First-principles data

At the RPBE level, an individual Mo adatom at the Rh(111) B-step with triangular microfacets (remark: the adatom is metastable, as it's lower once it enters or rearranges the surface) shows an adsorption energy difference between the foot of the step and the terrace (step minus terrace, negative if the step is favored) of -0.750 eV.